First-principles data

r²SCAN molecular dynamics predicts that the recoil ejection of CuF from the surface of surface obtained by adding 1.5 F atoms per nm² to bare Cu(111) (kick along the outward normal to the group CuF as a whole with ligands that it shared with its neighbours, which has 9 Cu-Cu and 2 F-Cu bonds to the surface and whose Cu lies 1.40 Å below the highest atom, 0.66 nm² cell at 0 K) (remark: not checked against measurements; may be off, as the trajectory didn't conserve energy well) has an estimated final outward KE of escaped CuF following a recoil of 5.423 eV of 0.29 eV.